DFT results

## LiVTiSe4 [Cm]
MACE-MPA-0 (machine-learned potential) results
energy of formation: -1.03 eV per atom

## MoO6W [Pm, No. 6]
GGA-PBEsol results
remark: doubtful: it includes the strain energy of another functional's geometry
energy of formation: -2.03 eV per atom